orthorhombic Cs2CdSn3Se8 (P2_12_12_1, No. 19), Co atom occupying a Sn lattice site, on the 4a site, fractional coordinates 0.23, 0.43, 0.98 by DD-RSH-CAM → acceptor ionization energy (0/-) 0.53 eV, (0/-) level's depth below the conduction band minimum 2.08 eV, (-/2-) level relative to the valence band maximum 1.25 eV, (-/2-) level's depth below the conduction band minimum 1.36 eV